DFT-r2SCAN predicts that the (001) surface plane of C₂HfN₃Ti₄ (C2/m) (t_film = 14.5 Å) has a DOS within ~0.2 eV of EF of 0.308 states/eV per atom.